When a neutral Mo vacancy defect (v_Mo) (site 1 of 4) in ordered MoSe0.75S1.25 (space group Cm) (24-atom simulation cell, with respect to the elemental phases) is calculated with LDA (remark: doubtful: it includes the strain energy of another functional's geometry), the defect formation enthalpy ΔHf is 5.65 eV.
When a neutral Sb vacancy defect (v_Sb) in ordered Ga0.5Al0.5P0.5Sb0.5 (space group Pmm2) (32-atom simulation cell, with respect to the elemental phases) is calculated with PBE, the defect formation enthalpy ΔHf is 2.02 eV.
We ran PBE on a neutral Si vacancy (next to 4 Si) in Si7C (space group P-43m) (32-atom cell, Si-rich) and found that its defect formation enthalpy ΔHf is 2.01 eV.
When a neutral Te vacancy defect (v_Te) in rock-salt PbTe (space group Fm-3m) (32-atom cell, Te-rich growth conditions) is calculated with PBEsol, the defect formation enthalpy ΔHf is 2.05 eV.
When a neutral B-on-Al antisite in AlBN2 (space group Cm) (32-atom cell, from the pure elements) is calculated with MS2 (remark: doubtful: it includes the strain energy of another functional's geometry), the defect formation enthalpy ΔHf is 1.45 eV.
When a neutral Co vacancy defect (v_Co) in shandite Sn2Co3S2 (28-atom simulation cell, with respect to the elemental phases) is calculated with PBE, the defect formation enthalpy ΔHf is 0.52 eV.
We ran PBEsol on a neutral As-on-In antisite (site 4 of 6) in In2PAs (space group Pmm2) (24-atom cell, from the pure elements) and found that its defect formation enthalpy ΔHf is 1.84 eV.
When a neutral O interstitial defect (O_i) in WZrC2 (space group R-3m) (28-atom simulation cell, with respect to the elemental phases) is calculated with RPBE (remark: doubtful: it includes the strain energy of another functional's geometry), the defect formation enthalpy ΔHf is 2.95 eV.
We ran PET-MAD-S 1.6 (machine-learned potential) on a neutral Sn interstitial (Sn_i) in Sn4As3 (space group R-3m) (28-atom cell, Sn-rich growth conditions) and found that its defect formation enthalpy ΔHf is 2.37 eV.
We ran PET-OMat-S (machine-learned potential) on a neutral Ni vacancy defect (Va_Ni) in MoPt2-type Ni2V (27-atom cell, Ni-rich growth conditions) and found that its defect formation enthalpy ΔHf is 2.04 eV.
We ran PBE on a neutral Te vacancy defect (v_Te) in CdTe (32-atom cell, Cd-rich growth conditions) and found that its defect formation enthalpy ΔHf is 1.55 eV.
We ran PET-OMat-S (machine-learned potential) on a neutral Cl vacancy defect (v_Cl) in Cu2ScN2Cl (space group P-6m2) (24-atom simulation cell, with respect to the elemental phases) and found that its defect formation enthalpy ΔHf is 1.16 eV.